Calculations on aqueous In-O scission with H$_{2}$O$_{2}$ as the etching species (no O-O cleavage, In(OH)F(H$_{2}$O)-OIn(OH)$_{2}$(H$_{2}$O) cluster for In$_{2}$O$_{3}$) (explicit solvation by 3 further H2O, 1 mol dm⁻³ etchant, mechanism in which the metal first coordinates the new ligand) with ωB97M-V/SMD//B3LYP-D4 (remark: this method missed its lab check; the change with temperature is unreliable; the metal has fewer neighbors than in many solids, so may react far more easily than its film; the metal may hold too few waters; ωB97M-V's barriers on metals are below measured ones; forms with a further bridge, which can be much lower, were left out) yield a Gibbs free energy of activation ΔG‡ at 80 °C for the greatest climb from the reactants or any previously reached minimum of 54.0 kJ mol⁻¹ and a decadic logarithm of the Eyring–Polanyi rate per bond in s⁻¹ at 80 °C with etchant at 1 mol dm⁻³ of 4.9.
Calculations on the electron-induced cleavage of a free Ni(PF$_{3}$)$_{2}$ molecule into neutral Ni(PF$_{3}$), the PF$_{3}$⁺ fragment ion and 2 outgoing electrons with PBE0-D3(BJ)//ωB97X-D3(BJ) (remark: not checked against measurements) yield a minimum energy thermochemically required for the reaction at 0 K of 12.87 eV.
Calculations on 4H-SiC:Sb (P63mc, 0.781% of Si sites, [Sb] = 3.8×10²⁰ cm⁻³) (neutral dopants periodically arranged on hexagonal sites (4 C neighbors, symmetry 3m), undoped lattice constants from r2SCAN, SOC omitted) with LAK on r2SCAN geometries (remark: not checked against measurements; another form is close in energy, and other methods may prefer it) yield an E$_{F}$ relative to the CB edge (undoped host, rigid bands, equal number of added electrons) of 0.207 eV and an electronic density of states at E$_{F}$ from the undoped band structure, rigidly filled with the same number of conduction electrons of 4e+21 per eV per cm³.
With transition-state theory on r2SCAN on r2SCAN+rVV10 geometries, we obtain for one H2 molecule in borophosphosilicate glass (Si$_{28}$B$_{6}$P$_{4}$O$_{75}$, B:P:Si = 3:2:14) (remark: not checked against measurements; the glass is a bond-switching model; uncertain by an order of magnitude or more; a real film may be far more permeable; in some cells one of the path's saddles is unconfirmed, so the barrier may be too low) a median log10 gas permeability over 5 cells (mol·m⁻¹·s⁻¹·Pa⁻¹, dilute limit, 25 °C) of -19.7, a median log10 gas permeability over 5 cells (mol·m⁻¹·s⁻¹·Pa⁻¹, dilute limit, 200 °C) of -17.1, a median log10 gas permeability over 5 cells (mol·m⁻¹·s⁻¹·Pa⁻¹, dilute limit, 400 °C) of -15.7 and a median log10 gas permeability over 5 cells (mol·m⁻¹·s⁻¹·Pa⁻¹, dilute limit, 900 °C) of -14.3.
Calculations on H2 adsorbed on bare Rh(111) (0.99 nm² cell) with transition-state theory on rev-vdW-DF2//r2SCAN+rVV10 (remark: this method missed its lab check on desorption; its electronic state is in doubt; r2SCAN+rVV10's magnetism here may be an artefact; the adsorbed molecule has a nearly broken bond) yield an Arrhenius E$_{des}$ for intact molecular desorption at 250 °C of 0.41 eV, a log10(k$_{des}$/s⁻¹) for molecular desorption at 150 °C of 9.2, a log10(k$_{des}$/s⁻¹) for molecular desorption at 250 °C of 10.2, a log10(k$_{des}$/s⁻¹) for molecular desorption at 350 °C of 10.8 and a log10(k$_{des}$/s⁻¹) for molecular desorption at 450 °C of 11.2.
Calculations on (diisopropylamino)silane adsorbed on a full inhibitor layer of butanethiol (bound by BuSH → C4H9S* + ½ H2; 6.1 per nm²) on clean Cu(111) (A = 1.48 nm² per cell) with transition-state theory on optB88-vdW//r2SCAN+rVV10 (remark: not checked against measurements; with estimated vibrations) yield a log10(k$_{des}$/s⁻¹) for molecular desorption at 150 °C of 12.5.
With PBE0-D3(BJ)/SMD//B3LYP-D4, we obtain for aqueous Si-N acid hydrolysis of Si(NH$_{2}$)(OH)$_{2}$-N(SiH$_{3}$)$_{2}$ (SiN cluster model) with H$_{3}$O⁺ (with 3 extra explicit water molecules and 1 M etchant, via an associative route) (remark: this method missed its lab check; in ωB97M-V/SMD it lies below a neighboring minimum, so is no barrier from that side) a Gibbs free energy of the second transition state (H transfer) relative to the separated reactants at 25 °C of 1.4 kJ mol⁻¹.
Calculations on lacunar spinel GaNb$_{4}$S$_{8}$ (r2SCAN-relaxed structure) with LAK yield a G/A (ballistic) across (001) of 0.179 ×10¹⁵ S/m², a G/A (ballistic) across (110) of 0.166 ×10¹⁵ S/m² and a G/A (ballistic) across (111) of 0.162 ×10¹⁵ S/m².
Calculations on the protolytic cleavage of a ligand from MoCl5 by (CH3)2NNH2 yielding Mo(CH3N(CH3)NH)Cl4 and HCl in the gas phase with PBE0-D3(BJ)//ωB97X-D3(BJ) (remark: the same calculation in ωB97M-V missed its lab check on activation energies) yield an enthalpy of activation at 298 K (doublet pathway, from separated reactants) of -52.8 kJ mol⁻¹.
Calculations on the reaction HCOOH* → HCO* + OH* on Ru(0001) precovered with 1.9 (Cp) per nm² (in-plane cell area 1.59 nm²) with harmonic transition-state theory on rev-vdW-DF2 (remark: this method missed its lab check on clean surfaces' barriers; may be too fast, as any rise to the separated fragments isn't counted; a reactant or product has no intact minimum) yield a log10 of the forward rate constant in s⁻¹ at 200 °C of 11.8, a log10 of the forward rate constant in s⁻¹ at 300 °C of 11.9 and a log10 of the forward rate constant in s⁻¹ at 400 °C of 11.9.
With r2SCAN, we obtain for a Ga atom (with a share of the trapped electrons; neighbours O at 2.01, 2.03 and 2.05 Å; nearest metal Zn at 2.62 Å; 1.45 Å from the defect) at an O vacancy (charge 0; the missing O was bonded to 1 In, 1 Ga and 1 Zn; nearest metals Ga at 1.4 Å, Zn at 1.5 Å, In at 2.8 Å, Ga at 3.3 Å and Zn at 3.5 Å) in amorphous mixed oxide of indium, gallium and zinc in the atomic proportions 1:1:4 (remark: not checked against measurements; a learned potential made the glass; with the core hole its sign may differ) an initial-state contribution to the Ga 1s binding energy shift from the average over Ga atoms in the defect-free film of 0.32 eV and an initial-state chemical shift of the Ga 1s XPS binding energy from the same atom's defect-free value of 0.15 eV.
Calculations on Yb in place of Hf at the 180° domain wall on (010) in polar orthorhombic (Pca21) Hf0.5Zr0.5O2 (with the tetragonal pattern reversed and the polar layers in register, which is locally Pbca, cations ordered in planes that alternate along c, charge -1, defect at (0, 0, 0) of the non-polar parent's cell, one defect per 53 Å² of wall) with HSE06 on r2SCAN+rVV10 geometries (remark: not checked against measurements; uncorrected for its images' field, which can attract the wall) yield an E$_{b}$ to the domain wall (positive if attractive) of 0.043 eV and a magnitude of the defect energy difference between the two domains of 0.000 eV.
Calculations on 1/3[-12-10](10-10) slip in Os [No. 194] (3% out-of-plane compression, with work against the resulting constant stress counted in the energy) with RPBE on r2SCAN geometries (remark: not checked against measurements) yield an unstable SFE with out-of-plane relaxation only of 1992 mJ/m².
Calculations on the nickel vacancy defect at the (011)-oriented surface of MnP-type NiSi terminated by silicon atoms (ideal bulk truncation, energetically most favorable termination) with RPBE (remark: the same calculation in r2SCAN missed its lab check on pure metals' adatoms; a lower path may exist) yield a migration energy along [100] of 1.06 eV and a Q$_{∥}$ (E$_{f}$ + E$_{m}$) for diffusion parallel to [100], stoichiometric crystal at 300 °C of 1.78 eV.
Calculations on the reaction O-[C6H11]* + Ru(EtCp)2 → O-Ru(EtCp)* + [C6H11]EtCp (Ru(EtCp)2 = bis(ethylcyclopentadienyl)ruthenium) at a full inhibitor layer of 3-hexyne (bound by hexyne + H* → C6H11*; 2.7 per nm²) on amorphous TiO2 with 4.1 OH per nm² (1.46 nm² cell, gas at 10 Pa) with transition-state theory on HSE06-D3(BJ)//r2SCAN+rVV10 (remark: not checked against measurements; a higher saddle may lie on the way; an unconfirmed saddle; one patch of a glass that a learned potential made; the separated products may be too high; with estimated vibrations) yield a log10 of net reaction events per site per second at 150 °C, disregarding competing reactions of -34.9, a log10 of net reaction events per site per second at 250 °C, disregarding competing reactions of -28.6 and a log10 of net reaction events per site per second at 350 °C, disregarding competing reactions of -24.2.
With r2SCAN+rVV10, we obtain for one adsorbed Cu atom on a (110)-oriented W substrate compressed by 1.5% along both in-plane directions a minimum adatom–W distance at the TS of the lowest-barrier hop of 2.48 Å, a Δz from the clean surface's topmost atom, at the saddle point of the hop with the lowest activation energy of 2.06 Å, a Bader partial charge at the lowest-barrier hop's transition state of -0.15 e and a Hirshfeld spin moment (absolute value) of the diffusing adatom at the top of the lowest hopping barrier of 0.00 Bohr magnetons.
With r2SCAN with semicore states, we obtain for an O atom (bonded to 1 In and 2 Ga at 1.83 to 2.12 Å) in amorphous mixed oxide of indium, gallium and zinc in the atomic proportions 2:1:1 (quenched, defect-free, sample ID 4) (remark: such values missed their lab check; a learned potential made the glass) a ¹⁷O C_Q of 3.97 MHz.
Calculations on a Zn atom (bonded to 4 O; 3.52 Å from the defect) at an O vacancy holding one H (charge -1; as H on metal; the missing O was bonded to 1 Ga and 3 Zn; nearest metals Zn at 1.4 Å, Zn at 1.9 Å, Zn at 2.0 Å, Ga at 2.3 Å and Zn at 3.3 Å) in amorphous Ga-Zn oxide (Ga:Zn = 1:5) with LAK on r2SCAN geometries (remark: such values missed their lab check; a learned potential made the glass; it may ionize in a larger cell; metals trap two of the electrons, and in HSE06 such forms are almost never as stable as charge +1) yield a C_Q(⁶⁷Zn) of 12.2 MHz.
Calculations on a vacuum-separated ZrO$_{2}$ (111) slab containing 6 cation layers and constructed from the monoclinic structure (space group P21/c) (zero adsorbate coverage) with r2SCAN on r2SCAN+rVV10 geometries (remark: not checked against measurements) yield a γ$_{surf}$ (mean of both faces) of 1.34 J m⁻², an energy with respect to the bulk monoclinic (P21/c) phase of 344.7 meV per cation and a size of the vacuum-level shift from one face to the other of 0.00 eV.
Calculations on an N atom (in C6H19GaHfN3O2; bonded to 2 C and Hf; one of 3 alike) of the adsorbed product of the step Ga-O-H* + Hf(NMe2)4 → Ga-O-Hf(NMe2)3* + HNMe2 (earlier: GaMe3 binds at O-H and loses Me as CH4, then H2O replaces the grafted group's Me with OH, releasing CH4 (twice)) on α-cristobalite SiO$_{2}$ (101) with silanol number α$_{OH}$ = 4.9 nm⁻² (single silanols) (adsorbed at a surface density of 0.61 × 10¹⁴ per cm²) with r2SCAN+rVV10 (remark: the product may have lower forms) yield a bond length d(N-C) of 1.45 Å, a bond length d(N-Hf) of 2.00 Å and a height z (z = 0 at the top heavy atom of the adsorbate-free surface) of 2.2 Å.
Calculations on P at an Al site of the [-111] Σ7 (321) symmetric tilt grain boundary in NiAl with the CsCl structure (1 solute atom per 0.92 nm²) with RPBE (remark: not checked against measurements) yield an effect of solute on work of separation, per solute atom, Rice-Wang (positive = cohesion-enhancing, negative = embrittling), without solute rearrangement to other surface sites of -0.23 eV.
Calculations on LiAg$_{2}$Al [No. 225] with r2SCAN (remark: not checked against measurements) yield a G/A (ballistic) across (001) of 0.853 ×10¹⁵ S/m², a G/A (ballistic) across (110) of 0.842 ×10¹⁵ S/m², a G/A (ballistic) across (111) of 0.870 ×10¹⁵ S/m² and a mean ballistic G/A, averaged over all planes of 0.855 ×10¹⁵ S/m².
Calculations on SiF$_{4}$ on a-Si$_{3}$N$_{4}$ with 4.3 NH$_{2}$ and 4.3 NH per nm² (molecularly adsorbed at 0.86 per nm²) with r2SCAN+rVV10 (remark: one small patch, and a learned potential made the glass; the surface is metastable, as it has a lower form; at best metastable, as a reacted form is lower in r2SCAN+rVV10) yield a deformation energy of the substrate of 0.26 eV, an E(adsorbate in adsorbed geometry) − E(relaxed free adsorbate) of 1.46 eV, an adsorbate-surface interaction energy E$_{int}$ at the adsorbed geometry of -2.67 eV, a nonlocal dispersion component of E$_{ads}$ of -0.29 eV, a ΔZPE of adsorption of 0.02 eV and a highest harmonic vibrational frequency of the adsorbate of 925 cm-1.
Calculations on gaseous MgCl(NMe2) (name: chloro(dimethylamido)magnesium) with ωB97M-V without VV10//ωB97X-D3(BJ) (remark: not checked against measurements) yield a static electronic polarizability (α$_{xx}$ + α$_{yy}$ + α$_{zz}$)/3 of 10.8 Å3.